Calculated properties

| crystal | symmetry | functional | result |
|---|---|---|---|
| cubic strontium chromium vanadium oxide Sr₂CrVO₆ | Fm3̄m, No. 225 | r2SCAN+U | electron DOS effective mass 2.2 mₑ; conduction-band effective DOS at room temperature 8.4e+19 cm^-3; ΔE to next CB (same spin) 0.42 eV; hole eff. mass 2.5 mₑ; valence band DOS mass 4.1 mₑ; Nv at room temperature 2.1e+20 cm^-3 |
| monoclinic Li₂Bi(CO₃)(PO₄) | P2₁, No. 4 | r²SCAN | energy separation between the two highest valence bands 0.00 eV |
| orthorhombic intermetallic Sc₂TiNi₃ | Immm, No. 71 | r²SCAN | Ti–Ni nearest-neighbor distance 2.42 Å; Sc–Ni nearest-neighbor distance 2.66 Å |
| cubic lead yttrium oxide PbY₂O₄ | Fd3̄m, No. 227 | HSE | calculated Eg (direct) 4.12 eV; calculated band-gap energy (incl. SOC) 3.55 eV; calculated Eg^dir (with SOC) 3.75 eV |
| Li2VF4 | Imma | r2SCAN+U | average volume per atom 10.6 A^3/atom |
| trigonal indium chromium telluride In₂CrTe₄ | P3̄m1, No. 164 | r2SCAN+rVV10 | electric field gradient (EFG) Vzz at indium nuclei -6.89 ×10²¹ V/m²; (Vxx − Vyy)/Vzz at the In site 0.00; unsigned quadrupole coupling constant (QCC) of In 129 MHz; highest nuclear quadrupole resonance frequency of indium 21.4 MHz; electric field gradient (EFG) Vzz at chromium nuclei 0.28 ×10²¹ V/m²; (Vxx − Vyy)/Vzz at the Cr site 0.00 |
| tetragonal intermetallic Mo₅Pt₄ | I4/mmm, No. 139 | r²SCAN | average QTAIM atomic volume of Mo 13.6 Å^3; average QTAIM atomic volume of Pt 17.5 Å^3 |
| Tb2BiO2 | I4/mmm | r²SCAN | Tb–O nearest-neighbor distance 2.24 Å; Tb–Bi nearest-neighbor distance 3.56 Å |